{"formula": "HfZr3GaSi", "sg": "C2", "xc": "r²SCAN", "density ρ [g/cm³]": 7.734, "average nearest-neighbor distance [Å]": 2.786, "unit-cell parameter a [Å]": 5.336, "b [Å]": 9.439, "unit-cell edge length c [Å]": 5.394, "β angle of the conventional unit cell [deg]": 119.6}
{"formula": "Zr2In3", "sg": "#83", "xc": "r²SCAN", "density ρ [g/cm³]": 7.896, "average nearest-neighbor distance [Å]": 2.993, "unit-cell parameter a [Å]": 7.031, "unit-cell edge length c [Å]": 4.483, "avg. distance from Zr to its 12 NNs [Å]": 3.159}
{"formula": "RbMnCl3", "sg": "#127", "xc": "r²SCAN", "remark": "not the ground state", "density ρ [g/cm³]": 3.180, "average nearest-neighbor distance [Å]": 2.731, "unit-cell parameter a [Å]": 7.143, "unit-cell edge length c [Å]": 5.052, "avg. distance from Rb to its 8 NNs [Å]": 3.563, "experimental value": "RbMnCl3 (hexagonal, hexagonal BaTiO3 type, P63/mmc): density 3.107 g/cm³ (X-ray density)"}
{"formula": "Cu2GaBSe2S2", "sg": "#40", "xc": "r²SCAN", "density ρ [g/cm³]": 4.997, "average nearest-neighbor distance [Å]": 2.111, "unit-cell parameter a [Å]": 7.506, "b [Å]": 7.462, "unit-cell edge length c [Å]": 10.20, "average Se nearest-neighbor distance [Å]": 2.096}
{"formula": "Ta3TiMo5", "sg": "#8", "xc": "r²SCAN", "density ρ [g/cm³]": 12.03, "average nearest-neighbor distance [Å]": 2.710, "unit-cell parameter a [Å]": 9.609, "b [Å]": 4.554, "unit-cell edge length c [Å]": 8.275, "β angle of the conventional unit cell [deg]": 125.3}
{"formula": "HfZr2Ru3Ge2Si", "sg": "#38", "xc": "r²SCAN", "density ρ [g/cm³]": 9.581, "average nearest-neighbor distance [Å]": 2.586, "unit-cell parameter a [Å]": 3.674, "b [Å]": 11.70, "unit-cell edge length c [Å]": 6.755, "avg. distance from Hf to its 11 NNs [Å]": 2.890}
{"formula": "Rh6TiAl", "sg": "#25", "xc": "r²SCAN", "density ρ [g/cm³]": 10.33, "average nearest-neighbor distance [Å]": 2.676, "avg. distance from Al to its 12 NNs [Å]": 2.695, "avg. distance from Ti to its 12 NNs [Å]": 2.705}
{"formula": "Y3Al2N5", "sg": "#71", "xc": "r²SCAN", "density ρ [g/cm³]": 5.214, "average nearest-neighbor distance [Å]": 2.214, "unit-cell parameter a [Å]": 3.232, "b [Å]": 4.738, "unit-cell edge length c [Å]": 16.25, "avg. distance from Al to its 6 NNs [Å]": 2.259}